Calculated properties

compound; space group; case; method; ionization potential (IP) [eV]
ordered Ge0.5Si0.5O2(100); No. 113; 8.6 Å film; HSEsol; 9.84